First-principles data

formula; case; method; remark; E^f at EF of the metal electrode, vs. O2 molecules [eV]; energy to transfer this site's O into an inner interstitial site of the electrode (negative if energetically favourable) [eV]; oxygen scavenging energy of this site, with the O filling an existing N vacancy of the electrode (negative = favorable) [eV]; energy to move O from this site to the nearer interface (negative if favorable) [eV]
oxygen vacancy in TiN(111)/a-HfO2/TiN(111) stack with oxygen content raised by 5.2 atoms per nm²; within the amorphous HfO2 layer, d = 7.3 Å from the electrode's outermost plane, interface 1, 3 Hf neighbours, 8.6×10¹³ cm^-2; r2SCAN meta-GGA; "one site in one model; includes a wider rearrangement of the stack; far spins add noise; not checked against measurements"; 5.19; 6.29; 0.30; -0.55